formula	symmetry	functional	net magnetic moment [μB per atom]
Pu2OBr3	#12	r²SCAN+rVV10	0.00
ScNi3Ge2	#191	r2SCAN meta-GGA	0.15
Ta5CrRu4	#123	r2SCAN meta-GGA	0.05
VRuB2	Pmc21	r2SCAN meta-GGA	0.00
BaRhZnIn2	#123	r2SCAN meta-GGA	0.07
Ti5Ga2As2	#64	r2SCAN meta-GGA	0.00
TlBa2Cr2F11	I4/mmm	r²SCAN+U	0.00
Co4Ni15Pd	#123	r2SCAN meta-GGA	0.97